Calculated properties

Formula  Space group  Theory  Result
V2AlTlO8  C2/m, no. 12  r2SCAN  electron density of states mass 4.0 m_e; effective density of conduction states at 300 K 2e+20 per cm³; distance to the next conduction band 1.05 eV; hole mass 1.5 m_e; hole density of states mass 1.6 m_e; effective density of valence states at 300 K 4.9e+19 per cm³
Ga2Co2SrB  P4/mmm, no. 123  r2SCAN  wavelength (dip in reflectance) 610 nm; reflectance (dip in reflectance) 38 %
SnCrLi2F6  P1, no. 1  r2SCAN+U  electron density of states mass 2.4 m_e; effective density of conduction states at 300 K 9.5e+19 per cm³; distance to the next conduction band of its spin 0.19 eV; hole density of states mass 24 m_e; effective density of valence states at 300 K 3e+21 per cm³; distance to the next valence band of its spin 0.45 eV
PtRhRu2La6  R3, no. 146  r2SCAN  field gradient Vzz (Rh) -7.77 ×10²¹ V/m²; field gradient's asymmetry (Rh) 0.00
Al2Ba3Si2  Immm, no. 71  r2SCAN  plasma frequency 2.10 eV; rms Fermi velocity 3.69 ×10⁵ m/s; resistivity times mean free path 42.9 ×10⁻¹⁶ Ω m²; lowest plasma frequency 0.61 eV; highest plasma frequency 3.01 eV; resistivity times mean free path along best axis 22.4 ×10⁻¹⁶ Ω m²
Sr2Cu2FeAlO7  Ima2  r2SCAN+U  quadrupole coupling size (Cu) 49.3 MHz; highest NQR line (Cu) 24.6 MHz; field gradient Vzz (Fe) -10.1 ×10²¹ V/m²; field gradient's asymmetry (Fe) 0.44; field gradient Vzz (Al) -2.73 ×10²¹ V/m²; field gradient's asymmetry (Al) 0.08
YZrFe6B4  Pmmm  r2SCAN  nearest neighbours (Fe–B) 2.11 Å; nearest neighbours (Zr–B) 2.76 Å; nearest neighbours (Y–B) 2.83 Å
SrMg2GeSi  I4mm  r2SCAN  plasma frequency 2.65 eV; rms Fermi velocity 5.36 ×10⁵ m/s; resistivity times mean free path 39.7 ×10⁻¹⁶ Ω m²; lowest plasma frequency 2.55 eV; highest plasma frequency 2.84 eV; resistivity times mean free path along best axis 33.8 ×10⁻¹⁶ Ω m²
Zn2La3Ca  P4/mmm, no. 123  r2SCAN  bulk modulus 30 GPa
Ru3ZrSc2  P4/mmm, no. 123  r2SCAN  mean Bader charge (Sc) 1.50 e; mean Bader charge (Zr) 1.51 e; mean Bader charge (Ru) -1.50 e
caesium arsenate  Pnma, no. 62  r2SCAN  field gradient Vzz (As) -1.10 ×10²¹ V/m²; field gradient's asymmetry (As) 0.87; quadrupole coupling size (As) 8.31 MHz; highest NQR line (As) 4.65 MHz
Tl2LaNpSe4  P2/m  r2SCAN+rVV10  energy above hull 1 meV/atom; cohesive energy 4.59 eV/atom; density 7.40 g/cm³; formation energy with spin-orbit coupling -1.442 eV/atom
Al3La5Ca  P6_3/mcm, no. 193  r2SCAN  volume 30.4 Å³ per atom
Pt2YbSi  Pnma, no. 62  r2SCAN  log moment slope with log volume -0.89; hydrostatic bulk modulus 145 GPa
Li2Ta2Ir2GaAl  P-4m2  r2SCAN  nearest neighbours (Ir–Al) 2.64 Å; nearest neighbours (Li–Ga) 2.64 Å; nearest neighbours (Li–Ta) 2.64 Å; nearest neighbours (Ta–Ir) 2.64 Å
FeGeSbO6  P-31c  r2SCAN+U  electron mass (in the ab plane) 5.2 m_e
zirconium(IV) selenide  P-6m2, no. 187  r2SCAN+rVV10  energy of formation -1.48 eV per atom
Sc4Pd2AgGa  R-3m  r2SCAN  field gradient Vzz (Pd) -0.68 ×10²¹ V/m²; field gradient's asymmetry (Pd) 0.00; quadrupole coupling size (Pd) 10.8 MHz; highest NQR line (Pd) 3.25 MHz; field gradient Vzz (Ag) -1.38 ×10²¹ V/m²; field gradient's asymmetry (Ag) 0.00
La2YMgC  P4/mmm  r2SCAN  unscreened plasma energy of free electrons 2.85 eV; least unscreened plasma energy over polarisations 2.67 eV; lowest plasmon 11.41 eV; sunlight absorbed by an opaque piece 48 %; daylight through a 10 nm film 30 %; width of hyperbolic range 0.00 eV
SrZn2  Imma  r2SCAN  permittivity at 633 nm (ε1) -5.0; permittivity at 633 nm (ε2) 23
AlFe2Zr2  Cmmm, no. 65  r2SCAN  mean Bader basin volume (Zr) 15.6 Å³; mean Bader basin volume (Fe) 17.4 Å³; mean Bader basin volume (Al) 19.6 Å³
BaAgPdF6  P1  r2SCAN  elastic constant (C44) 22.0 GPa; elastic constant (C55) 20.4 GPa; elastic constant (C66) 19.1 GPa; elastic constant (C14) 2.3 GPa; elastic constant (C15) 2.6 GPa; elastic constant (C16) -1.2 GPa
K4GeBr6  P4/mnc, no. 128  HSE06  theoretical least direct gap 4.07 eV; theoretical band gap with spin-orbit coupling 3.90 eV
AgGeF6  P-1, no. 2  r2SCAN  energy of formation -2.15 eV per atom